DFT results

PBEsol predicts that P at the (11-21)[1-100] symmetric tilt grain boundary in hcp Ru (one solute atom per 0.84 nm²) (remark: the same calculation in r2SCAN missed its lab check) has a solute binding energy at the most stable site relative to a substitutional site in bulk Ru, negative if bound of -1.14 eV.